{"formula": "antimonene/WSTe van der Waals heterostructure", "xc": "r2SCAN+rVV10", "interlayer adhesion energy [meV/Å²]": 13.8, "vertical distance between the layers [Å]": 3.98, "dipole-induced potential step at the interface [eV]": 0.133}
{"formula": "KAgO (110) [I4/mmm] with a C (0001) [P6_3/mmc] overlayer", "xc": "r2SCAN+rVV10", "remark": "this method failed a lab check: work of separation", "separation work [J/m2]": 0.332}
{"formula": "P-3m1 Ta2C(10-10) on Cmcm SrSn(001), fit 3", "xc": "r2SCAN+rVV10", "separation work [J/m2]": 2.28, "shortest interfacial contact distance [Å]": 2.45, "Φ(Ta2C) − Φ(SrSn) [eV]": 0.440}
{"formula": "ZrSe3/ZrNCl van der Waals heterostructure", "xc": "r2SCAN+rVV10 with HSE06 band edges", "conduction-band offset (ZrSe3 minus ZrNCl) [eV]": -0.0373}